BeCu₂ZrS₄ [P1, no. 1] by PET-MAD-S 1.6 (machine-learned potential) => K_0 85 GPa